Simulation summary

formula, space group, case, theory, compression modulus [GPa]
tetragonal Hf₄MoN₄, "I4/m, No. 87", same cell size and shape as Hf₄ZrN₄, PET-MAD-S 1.6 (machine-learned potential), 187
Ca2PdAu3Ga2, P3m1, -, GGA-PBEsol, 81